Calculated properties

With PBE, we obtain for the GaAuSTe(11$\bar{2}$0) surface (space group R3m) (thickness t = 8.5 Å) a surface energy of 0.07 J/m^2.